DFT results

Compound & Symmetry & System & Method & Remark & Result \\
\hline
Br$_6$Cs$_2$Ta & Fm$\bar{3}$m & - & r²SCAN & - & cell volume per atom 35.4 Å3/atom \\
AuNaPbTe$_2$ & P$\bar{1}$ & point defect Sr$_{Pb}$, substitution level 1/6 & r²SCAN & - & a 4.990 Å; b 7.932 Å; length of lattice vector c 8.383 Å; doped-site bond distance d$_{avg}$, averaged over the 6 nearest neighbours 3.354 Å; volume change per atom 0.412 % \\
Al$_3$As$_4$S$_{16}$Sc & I$\bar{4}$ & - & GW (G0W0@PBEsol) & - & calculated band gap 3.03 eV \\
SiC & C2 & Ga substituting for Si (site 2 of 3), 1 in 15 & r²SCAN & - & a 4.294 Å; length of lattice vector c 2.944 Å; volume change per atom 0.903 % \\
Mg2Cd3S4Te & R3m & (11-20) surface, 4.2 Å film & HSE & - & ionization energy 6.56 eV \\
BaHfO$_8$Pb$_5$ & Immm & - & GGA-PBEsol & doubtful: the cell and its end members may not have kept one structure & mixing enthalpy with respect to Fm$\bar{3}$m Ba$_6$HfO$_8$ and Fm$\bar{3}$m Pb$_6$HfO$_8$ -8.778 meV per atom \\
Co$_3$CuNi$_3$ & P6$_3$/m & point defect V$_{Ni}$[0], vs. pure elements, 28 atoms/cell & GGA-PBEsol & - & formation energy 1.75 eV \\
CoPt$_3$Se$_8$ & R$\bar{3}$m & point defect Pd$_{Pt}$, 8.33% Pd doping & rVV10 & - & density of states N(E) averaged over approximately E$_F$ ± 0.4 eV 0.435 states/eV per atom \\